Calculated properties

formula; symmetry; method; remark; calculated band gap Eg [eV]
Zr5Al11; P4mm; DFT (r2SCAN); -; 0.00
NpPdKSe3; Cmcm; r2SCAN+rVV10; -; 0.00
Cu3Ag4F10; I4/mmm; hybrid DFT (HSE06); -; 0.79
BiAu9Ca2; R-3m; hybrid DFT (HSE06); -; 0.00
SnY2S4; Fd-3m; hybrid DFT (HSE06); -; 1.95
Ga2ScTlBr6; R3; hybrid DFT (HSE06); -; 2.94
AuYSrTe3; Cmcm; hybrid DFT (HSE06); -; 1.24
Ba3Sc2O6; I4/mmm; hybrid DFT (HSE06); -; 3.42
CrMnAlC; P-3m1; DFT (r2SCAN); -; 0.00
chloroaniline; Pnma; hybrid DFT (HSE06); -; 3.60
CrP4; Cc; hybrid DFT (HSE06); -; 0.00
IrSe2F; C2/m; hybrid DFT (HSE06); -; 1.12
Ta2YbB6; P6/mmm; DFT (r2SCAN); -; 0.00
Rb6Si10O23; Amm2; hybrid DFT (HSE06); -; 6.17
CuNaF4; Cmc21; hybrid DFT (HSE06); -; 3.62
Ti2Fe2Co2InGa; P-4m2; DFT (r2SCAN); -; 0.00
MnRbSeCl6; P1; hybrid DFT (HSE06); -; 1.35
CoAgRb2O4; Amm2; hybrid DFT (HSE06); -; 2.78
SrCuSi2; P21/m; DFT (r2SCAN); -; 0.00
CuHoS2; Pnma; hybrid DFT (HSE06); 4f levels left out; 2.63
LaMnInSe3; Pnma; hybrid DFT (HSE06); -; 1.84
RhAgBr4; C2/m; hybrid DFT (HSE06); -; 1.37
Cd3HgSe4; P-43m; GW (G0W0 from r2SCAN); -; 1.14
Rh2Pt3Se10; P-3m1; hybrid DFT (HSE06); -; 0.00